{"compound": "strontium selenite (SrSeO3)", "space_group": "P21/c", "method": "r2SCAN", "bulk modulus K [GPa]": 53}